DFT results

Q: What does PBE+D3 give for rutile GeO2 (P42/mnm)?
A: The stiffness matrix element C33 is 459.9 GPa, the stiffness matrix element C44 is 113.7 GPa, the ν_VRH is 0.263, the polycrystalline longitudinal sound velocity is 7.463 km/s, the v_t (polycrystal) is 4.232 km/s and the Θ_D (elastic) is 652.6 K.
When it is measured, the C33 is 599.4 GPa (rutile structure, 298 K), the C44 is 161.5 GPa (rutile structure, 298 K), the Poisson's ratio is 0.26 (tetragonal, isotropic average), the longitudinal speed of sound is 8.56 km/s (rutile, 298 K), the transverse speed of sound is 4.9 km/s (rutile, 298 K) and the Debye temperature is 870 K (tetragonal).

Q: What does GGA-PBEsol give for BAlN2 (P-4m2)?
A: The stiffness matrix element C33 is 517.2 GPa and the stiffness matrix element C44 is 209.1 GPa.